formula; system; functional; remark; lowest-energy charge state with the Fermi level at the Al0.25Ga0.75N valence band edge [e]; stable charge state at the CBM of Al0.25Ga0.75N [e]
V_N near the interfaces of Si3N4 on polar-terminated Al0.25Ga0.75N; 1.2 Å into the amorphous Si3N4 from interface 1, the metal face, (0001), of Al0.25Ga0.75N against Si3N4, at a site bonded to 1 Ga + 2 Si; HSE06; "one site in one model; shallow levels aren't counted"; 3; -1